Calculated properties

compound; symmetry; case; lab value; method; remark; formation energy from the elements [eV/atom]
Cs2Rb2KCuP2; R-3m; -; -; r2SCAN meta-GGA; -; -0.3
CoVRhSe4; Cm, No. 8; -; -; DFT (PBEsol); -; -0.5
W4S6TeSe; P1, No. 1; -; -; rev-vdW-DF2; -; -0.8
Sc3Rh4Zn; R-3m, No. 166; -; -; r2SCAN meta-GGA; -; -1.0
Mn5Fe2Co3; P4/mmm, No. 123; -; -; OFR2; doubtful: it includes the strain energy of another functional's geometry; 0.0
SiH3Br; Cmc21; -; -; DFT-LDA; -; -0.3
Ni2Co4Al3; P-3m1; -; -; r2SCAN+rVV10; -; -0.2
Zr4Mo4SiGe3; Pm, No. 6; -; -; r2SCAN+SOC; -; -0.7
In3Ga3PSb5; Pmm2; -; -; HSE06 hybrid DFT; doubtful: it includes the strain energy of another functional's geometry; 0.0
SrPtMnGe2; I-4m2, No. 119; -; -; DFT (PBEsol); -; -0.6
HfZrTi2O8; Pm, No. 6; -; -; DFT (PBEsol); -; -3.3
B2Al2AsSb3; Fmm2, No. 42; -; -; BLYP; -; 0.1
Al7P2As3Sb2; Cm, No. 8; -; -; PET-OMat-S (machine-learned potential); -; -0.4
MoRuCo4; F-43m; -; -; DFT (PBEsol); -; 0.0
Hf2FeN; P6_3/mmc, No. 194; -; -; DFT (PBEsol); -; -0.9
SeO2; P2_1, No. 4; -; SeO2 (P42/mbc): formation enthalpy = -230 kJ/mol (298 K); PBEsol+D3; doubtful: it relaxed to a cell whose proportions differ from the given one's by over 8%; -0.5
MgAuSb; P6_3/mmc, No. 194; -; -; r2SCAN meta-GGA; -; -0.2
Ga3Sn5; Pmmm, No. 47; -; -; DFT-LDA; -; 0.0
Ge5S4Se6; C2/m, No. 12; -; -; rev-vdW-DF2; -; -0.2
BeCdSi2As4; I-4, No. 82; -; -; MACE-MPA-0 (machine-learned potential); -; -0.1
Ni5B2; Cmmm, No. 65; spins ferromagnetic; -; SCAN; doubtful: it includes the strain energy of another functional's geometry; -0.1
NaCaPbNbO6; F-43m, No. 216; -; -; DFT (PBEsol); -; -2.0
NiCu6; R-3m, No. 166; -; -; PET-OMat-S (machine-learned potential); -; 0.0
Sc2TiN3; P-3m1; -; -; PET-OMAD-S (machine-learned potential); -; -2.1
Sc6ZrNb; Pmm2, No. 25; -; -; r2SCAN meta-GGA; -; 0.0
K2PbMnV2O8; P-3m1, No. 164; -; -; DFT (PBEsol); -; -2.1
GaIn3AlN5; Imm2, No. 44; -; -; SevenNet-l3i5 (machine-learned potential); -; -0.3
Cs4Li2PBi; Amm2; -; -; MACE-MPA-0 (machine-learned potential); -; -0.4
Be2Sn2P3Bi; C2, No. 5; -; -; vdW-DF2; -; -0.1
MnTiVS4; Cm, No. 8; -; -; N12; doubtful: it includes the strain energy of another functional's geometry; -1.0
RhCu; Pm-3m, No. 221; -; -; revTPSS; doubtful: it includes the strain energy of another functional's geometry; 0.2
GaBN2; Aem2, No. 39; -; -; r2SCAN+rVV10; -; -0.8